First-principles data

1. e + SiCl(NH2)2 → NH2 + SiCl(NH2)+ + 2e (dissociative ionization, gas phase): B2GP-PLYP-D3(BJ)//ωB97X-D3(BJ) (remark: not checked against measurements) thermodynamic threshold (T = 0 K) 11.39 eV
2. Mg-doped tetragonal (P42/nmc) HfO2 with Mg on 6.25% of cation sites and compensating vacancies on 3.12% of O sites, clamped to the polar phase's (001) plane at +2% biaxial strain, in its own lowest orientation, one quasi-random Hf30Mg2O62 cell: LDA (remark: the same calculation in r2SCAN+rVV10 missed its lab check; the tetragonal cell is distorted, and is tetragonal only on average; linear only in small fields) direction-averaged clamped-strain static permittivity 36.0, static relative permittivity perpendicular to the film plane, strain held fixed, 4-fold axis lying in the plane 35.2, smallest eigenvalue of the static ε_r tensor at zero strain change 20.1, middle eigenvalue of the static dielectric tensor at fixed strain 35.2, largest principal static ε_r at constant strain 52.6
3. the Al adatom on Al-terminated L12 Al3Lu(110), ideal cut, lowest-energy termination: GGA-PBEsol (remark: not checked against measurements; this ideal face wouldn't be stable in equilibrium) 300 °C effective formation energy referred to the bulk crystal at stoichiometry 0.12 eV
4. peroxide center from intrinsic hole trapping (q = +2) in low-density amorphous InGaZnO4 at 5.53 g/cc, mean over sites at the top of the valence band, Fermi level at the conduction band minimum, against the perfect film: HSE06 (remark: a learned potential made the glass; not checked against measurements, and a related check on crystals missed) E^f (q = +2) 3.56 eV
5. Sc + Co system (two neutral atoms in free space), lowest electronic state found, relative to the separate atoms: scalar-relativistic LDA (remark: not checked against measurements) V(r = 1.1 Å) 25.62 eV, V(r = 1.2 Å) 11.31 eV, V(r = 1.3 Å) 2.881 eV, V(r = 1.4 Å) -1.838 eV, V(r = 1.5 Å) -4.298 eV, V(r = 1.6 Å) -5.439 eV
6. cleavage of the Si–O bond by aqueous F⁻ in the Si(OSiH3)2F-OSiH3 cluster model of SiO2, 3 further explicit waters, etchant at 1 mol/L, associative path: DLPNO-CCSD(T)/CBS//B3LYP-D4 plus ωB97M-V/SMD solvation (remark: this method missed its lab check) Gibbs energy of activation at 25 °C taken as the largest increase from the reactants or any preceding minimum 100.3 kJ mol⁻¹, base-10 logarithm of the per-bond Eyring rate in s⁻¹ at 25 °C and an etchant concentration of 1 mol L⁻¹ -4.8
7. H-covered Si(001)-2×1, band of the bend of GeH bonded to Ge and two Si (4 modes per cell) at the reacting site after the step H* + H* → H2(g) (with one atom from each of two neighbouring top atoms that aren't dimerised (GeH-H and GeH-H); each site atom also has an outer H), 2.4 nm² cell: rev-vdW-DF2 (remark: not checked against measurements; the product may have lower forms) out-of-plane IR intensity per cell 0.3 km/mol
8. gaseous V(NMe2)3⁻, quartet, anion of: tris(dimethylamido)vanadium: ωB97X-D3(BJ) E_ZPE 6.546 eV
9. monoclinic O2Zr in P21/c, Bi-for-Zr substitution (Bi_Zr), in its lowest form at each charge: r²SCAN (remark: not checked against measurements) min eig(P_ij), elastic dipole tensor, q = -1, E_F − E_VBM = 0 (positive for expansion) 10.4 eV, middle of the three eigenvalues of the elastic dipole P, charge state q = -1, Fermi level pinned at the VBM, P > 0 for expansion 14.8 eV, P_max(q = -1, E_F = E_VBM), largest eigenvalue of the elastic dipole tensor (positive = expansion) 17.9 eV
10. adsorbed SiCl2(CH3)2 on Ir(111): optB88-vdW//rev-vdW-DF2 (remark: the same calculation in rev-vdW-DF2 missed its lab check) E_ad (negative = bound) -0.66 eV, E_f (vs. CH4(g), SiH4(g), HCl(g), H2(g)) -2.15 eV
11. SiCl4(ads) on clean Re(0001), coverage 0.95 per nm², reacted: split into SiCl3 (on Re) and Cl (on Re), 1 Si-Cl bond opened: r²SCAN+rVV10 (remark: this method missed its lab check; other products may be lower) reactive adsorption energy from the gas (negative if exothermic) -3.03 eV
12. the reactant complex of the gas-phase reaction HfCpCl3 + C6H5OH → Hf(OC6H5)CpCl2 + HCl, singlet; second reactant: a molecular model of a phenolic hydroxyl; surface modeled: an oxidised carbon mask, or a resist: ωB97X-D3(BJ) length of the Hf–Cl bond that is cleaved in the reaction 2.44 angstrom, Hf-Cl Mayer bond order (bond broken by the reaction) 0.88, length of the H–O bond that is cleaved in the reaction 0.97 angstrom, H-O Mayer bond order (bond broken by the reaction) 0.90, r_Hf–O (bond formed during the reaction) 2.40 angstrom, hafnium-oxygen bond order from Mayer analysis for the bond that the reaction forms 0.29
13. Mn + Ru system (two neutral atoms in free space), lowest electronic state found, relative to the separate atoms: scalar-relativistic r²SCAN (remark: not checked against measurements) V(r = 0.6 Å) 985.7 eV, V(r = 0.7 Å) 532.5 eV, V(r = 0.8 Å) 296.7 eV, V(r = 0.9 Å) 171.4 eV, V(r = 1 Å) 100.5 eV, V(r = 1.1 Å) 58.65 eV
14. clean tungsten (110) surface, reaction MoO2Cl2 → MoO2Cl* + Cl* at a full inhibitor layer of pyridine (bound by pyridine → C5H4N* + ½ H2; 4.7 per nm²), 1.48 nm² cell, gas at 10 Pa: transition-state theory on optB88-vdW//r²SCAN+rVV10 (remark: not checked against measurements; from a constrained structure, not a true saddle; the adsorbed precursor is ionized, so this holds only at about one per cell; the inhibitors move aside, over an unknown barrier; the top may be a constrained point on the way into the layer; with estimated vibrations) log k (base 10, k in s⁻¹) for the surface reaction from the adsorbed state at 400 °C 3.1
15. LiPd in P-6m2: PBEsol + Boltzmann transport with electron-phonon scattering (remark: the same calculation in r2SCAN missed its lab check) phonon-limited electrical resistivity along a at 295 K 2.73 μΩ cm, c-axis phonon-limited resistivity at 295 K 9.39 μΩ cm, phonon-limited electrical resistivity at 295 K from the direction-averaged conductivity 3.57 μΩ cm, carrier mean free path of the electrons at 295 K, as the ρλ product over the electron-phonon resistivity 30.1 nm
16. gaseous ZrCl4(SMe2): PBE0-D3(BJ) μ 5.35 D, ε_HOMO -7.97 eV, calculated frontier orbital energy gap 5.62 eV, E_ZPVE 217.1 kJ mol⁻¹, absolute entropy at 298 K (standard state) 495 J/(mol K), harmonic frequency of the strongest IR band 400 cm-1
17. Mo in Im-3m, Fe_Mo at the 1/2⟨111⟩ edge dislocation, Burgers vector 1/2⟨111⟩, line along ⟨112⟩, glide plane (110), one defect per 7.7 Å of line: GGA-PBEsol (remark: the same calculation in r2SCAN missed its lab check in other metals) segregation energy to the dislocation, sign chosen so that positive means attraction 1.14 eV
18. gas-phase dissociative electron attachment e⁻ + SiEt(OMe)2 → SiEt(OMe)⁻ + OCH3: B2GP-PLYP-D3(BJ)//ωB97X-D3(BJ) (remark: not checked against measurements) thermodynamic threshold (T = 0 K) 3.26 eV
19. m-HfO2, Y-for-Hf substitution (Y_Hf), net spin 1 μB at charge 0 and 0 μB at charge -1: DD-r²SCAN (remark: the same atoms are lower as another defect; the host itself traps this carrier about as well) transition level ε(0/1-) measured from the VBM 0.97 eV, transition level ε(0/1-) measured down from the CBM 5.61 eV
20. oxygen vacancy in amorphous In–Zn–O (In:Zn = 1:3): HSE06 (relaxed in HSE06) (remark: a learned potential made the glass; not checked against measurements; the RPA puts such levels lower in energy; some of its traps are shallow in r2SCAN, and may ionise in a larger cell) σ[ε(+2/0)] over samples, each charge at its lowest-energy site 0.18 eV
21. beta-Ga2O3 in C2/m, As-for-Ga substitution (As_Ga), on the 4i site with 6 O neighbours at a mean 2.00 Å: r²SCAN with HSE06 band edges (remark: such peaks were too low in GaN) emission maximum assuming radiative hole capture by a center of charge 0 1.62 eV
22. gaseous 1,3,5-C6H3F3⁺, doublet, cation of: 1,3,5-trifluorobenzene: ωB97X-D3(BJ) E_ZPE 2.042 eV
23. P-doped silica glass (PSG, atomic P/Si = 1/8, Si32P4O74 supercell), one NO molecule, at one cell's bottleneck, in a ring of 9 Si, 1 P and 10 O atoms, centred 2.04 Å from the nearest atom of the undisturbed glass, closest contact N to O 2.55 Å: r²SCAN+rVV10 (remark: not checked against measurements; the glass is a bond-switching model; the search can miss sites where the gas takes an electron or reacts) permeation barrier (highest point on the lowest-barrier path through the glass, relative to the free gas) 0.51 eV, E_TS − E_min for diffusion (TS: highest point of the easiest path through the glass, min: lowest-energy site) 0.87 eV, ZPE-corrected minus uncorrected permeation barrier 0.05 eV
24. gas-phase dissociative electron attachment e⁻ + SnMe(OH)2 → SnMe(OH) + OH⁻: B2GP-PLYP-D3(BJ)//ωB97X-D3(BJ) (remark: not checked against measurements) thermodynamic threshold (T = 0 K) 0.63 eV